Simulation summary

According to DFT-PBEsol, Zn2GeSiN4 [I-42m] (-3% uniaxial strain along [001]) has a volume of 10.6 Å³/atom.
According to DFT-HSE06, trigonal B<sub>2</sub>Al<sub>4</sub>N<sub>5</sub>As [P3m1] has an electronic DOS in a window of about ±0.4 eV centered on the Fermi energy of 0.061 states/eV per atom.